- the reactant complex of the gas-phase ligand exchange Al(CH3CH(CH3)O)(CH3)2 + SiCl(CH3)3 → Al(CH3CH(CH3)O)(CH3)Cl + Si(CH3)4, singlet: PW6B95-D3(BJ)//ωB97X-D3(BJ) (remark: not checked against measurements) 298 K enthalpy referenced to the isolated reactants -39.6 kJ/mol
- reactant complex of the gas-phase ligand exchange MoCp2Cl2 + AlH3 → MoHCpCl2 + AlH2Cp, multiplicity = 1: r2SCAN-D4//ωB97X-D3(BJ) (remark: not checked against measurements) 298 K enthalpy referenced to the isolated reactants -109.8 kJ/mol